| formula | case | method | remark | segregation energy at the most stable site, relative to an interstitial site in bulk MoSi2 (negative = favourable) [eV] |
|---|---|---|---|---|
| interstitial O at the coincidence interface of tetragonal MoSi2(110) with N-terminated WC-type TaN(0001) | one solute atom per 0.71 nm², matched at 4:9 surface cells, rotated by 0.1°, TaN strained by 2.8% and 2.5% | RPBE | not checked against measurements; an idealized interface, with no sites tried inside the TaN | -4.00 |